First-principles data

We ran DFT-r2SCAN on Pt2CuAl (P4/mmm) and found that its V/N is 13.7 A^3/atom.

When MoVN2 (P-6) is calculated with DFT-r2SCAN, the V/N is 9.3 A^3/atom.